Q: What does DFT-r2SCAN give for P at the Σ3 (112)[11̄0] symmetric tilt grain boundary (coherent twin) in bcc Mo (solute coverage of 1.37 nm⁻²) (remark: this method missed its lab check)?
A: The segregation energy from its most stable site in bulk Mo (negative if bound) (most stable site) is -0.47 eV.